First-principles data

At the HSE06 (partly with r2SCAN force constants) + T-matrix and Boltzmann transport level, S on C's site in 4H-SiC (space group P63mc) (4H polytype, hexagonal (h) C site, neutral, 1e20 defects/cm³) (remark: the same calculation in r2SCAN missed its lab check; from a small supercell, whose images affect the defect strongly) shows an average phonon-defect relaxation rate 1/τ at 2 THz, force-constant change only of 0.11 ns⁻¹, an average phonon-defect relaxation rate 1/τ at 3 THz, force-constant change only of 0.64 ns⁻¹, an average phonon-defect relaxation rate 1/τ at 4 THz, force-constant change only of 2.4 ns⁻¹, an average phonon-defect relaxation rate 1/τ at 6 THz, force-constant change only of 20 ns⁻¹, an average phonon-defect relaxation rate 1/τ at 8 THz, force-constant change only of 100 ns⁻¹ and an average phonon-defect relaxation rate 1/τ at 12 THz, force-constant change only of 94 ns⁻¹.

At the RPBE//rev-vdW-DF2 level, the elementary step SiBr2CH3* + * → SiBrCH3* + Br* on Mo(110) (remark: a reactant or product has no intact minimum; further bonds break past the saddle) shows a forward activation barrier from the adsorbed reactant of 0.10 eV.

At the r2SCAN+rVV10 level, a free-standing (011) film of 3 cation layers cut from polar orthorhombic (Pmn21) HfO2 (indexed on a 3.4 × 5.1 × 3.8 Å cell, bare, faces named by its polarization as cut) (remark: not checked against measurements; the film left that phase as it relaxed, and what it became depends on the search) shows an out-of-plane distance between metal-ion layers 1 and 2, numbered from the positively poled face of 3.161 Å and an out-of-plane distance between metal-ion layers 2 and 3, numbered from the positively poled face of 3.161 Å.

According to transition-state theory on optB88-vdW//r2SCAN+rVV10, tetraisopropoxohafnium adsorbed on a full inhibitor layer of bis(dimethylamino)dimethylsilane (bound by SiMe2(NMe2)2 + H* → SiC4H12N* + C2H7N; 2.1 per nm²) on a-SiO2 (4.1 OH/nm²) (surface cell area 1.45 nm², p = 10 Pa) (remark: not checked against measurements; one patch of a glass that a learned potential made; the slab has a lower form; with estimated vibrations) has a log10 θ_eq of the intact molecule at 250 °C, neglecting reactions of -6.0.

According to transition-state theory on optB88-vdW//r2SCAN+rVV10, bis(cyclopentadienyl)cobalt adsorbed on a-Al2O3 (7.2 OH/nm²) (supercell area of 1.11 nm²) (remark: not checked against measurements; one patch of a glass that a learned potential made; the slab has a lower form) has an activation energy for molecular desorption from the Arrhenius equation at 250 °C of 0.90 eV, a base-10 logarithm of the rate constant for desorption of the intact molecule in s⁻¹ at 150 °C of 6.2, a base-10 logarithm of the rate constant for desorption of the intact molecule in s⁻¹ at 250 °C of 8.3, a base-10 logarithm of the rate constant for desorption of the intact molecule in s⁻¹ at 350 °C of 9.6 and a base-10 logarithm of the rate constant for desorption of the intact molecule in s⁻¹ at 450 °C of 10.6.

At the r2SCAN meta-GGA level, (111) cleavage with N occupying interstitial sites on the fracture plane in Si (space group Fd-3m) (N coverage 1.95 atoms nm⁻² or 1 per 4 primitive 1×1 cells, no net cell charge, cleavage through a 2.36 Å interlayer gap) shows a largest local moment μ_max in the unrelaxed, widely separated halves of 0.26 Bohr magnetons.

According to r2SCAN meta-GGA, B-substituted AlN in the rocksalt structure (B cation-site fraction 6.25%) (zero external stress, random alloy modelled by one Al45B3N48 SQS) (remark: not checked against measurements) has a lattice constant a of 4.043 Å.

At the HSE06 hybrid DFT level, wurtzite-phase ZnO in which sulfur occupies 4.17% of the anion positions (unstrained single-domain Zn48O46S2 supercell) (remark: not checked against measurements) shows a stress-form piezoelectric constant (e33) of 1.13 C/m2, a stress-form piezoelectric constant (e31) of -0.54 C/m2, a stress-form piezoelectric constant (e15) of -0.42 C/m2 and an effective thin-film piezoelectric coefficient e31,f of -1.07 C/m2.